Calculated properties

Calculations on Hf0.5Zr0.5O2 (polar orthorhombic, Pca2_1) with Y on 6.25% of cation sites and O-site vacancies of which 1.56% of O sites are compensating and 1.56% uncompensated (unstressed, one Hf15Zr15Y2O62 special quasi-random structure, single-domain, long axis labelled 1, positive 3 along the polarization relative to the fluorite parent phase) with r2SCAN+rVV10 yield a clamped-ion e33 of 0.59 C m⁻², an e33^int of -2.17 C m⁻² and a clamped-ion C33 of 424 GPa. Calculations on Y-doped wurtzite AlN with Y on 8.33% of cation sites, filling adjacent (0001) planes one after another (relaxed lattice, Al44Y4N48 simulation cell, single ferroelectric domain) with r2SCAN+rVV10 yield a clamped-ion e33 of -0.47 C m⁻², an e33^int of 2.02 C m⁻² and a clamped-ion C33 of 437 GPa. With r2SCAN+rVV10, we obtain for wz-Al0.67Sc0.33N with a cation-site Ga concentration of 33.3% (0 GPa, Sc16Al16Ga16N48 quasirandom supercell, single configuration, one polar domain) a clamped-ion e33 of -0.70 C m⁻², an e33^int of 2.80 C m⁻² and a clamped-ion C33 of 364 GPa. Calculations on polar o-HfO2 with 6.25% of the cations replaced by Sr, placed by filling adjacent cation planes normal to its b axis in turn, and 3.12% of the O sites vacant for compensation (no applied stress, Hf30Sr2O62 model cell, single-domain crystal, axis convention: 1 the longest axis, 3 parallel to P on the fluorite-referenced branch) with r2SCAN+rVV10 yield a clamped-ion e33 of 0.53 C m⁻², an e33^int of -1.72 C m⁻² and a clamped-ion C33 of 433 GPa.